formula  symmetry  system  functional  result
CaAl12O19  P63mc  -  r2SCAN  B/G ratio 1.79; longitudinal wave velocity 9.66 km/s; S-wave velocity VS 5.46 km/s; average sound speed v_avg 6.08 km/s; Debye temperature TD 865 K; minimum lattice thermal conductivity κ_min 2.6 W/mK
NiMgSiO4  Pnma  -  r2SCAN+U  bulk elastic modulus 149 GPa
ZrCe2K3Se6  C2/m  -  r2SCAN+rVV10  average Bader charge of K 0.79 e; average Bader charge of Ce 1.77 e; average Bader charge of Zr 1.87 e; average Bader charge of Se -1.30 e
In14SnBi  P4/mmm  119Sn Mössbauer spectrum  r2SCAN  Sn Mössbauer isomer shift with respect to CaSnO3 or SnO2 2.84 mm/s; Sn quadrupole splitting -0.26 mm/s; EFG Vzz (Sn) 3.17 ×10²¹ V/m²; electric field gradient asymmetry η at the tin nucleus 0.00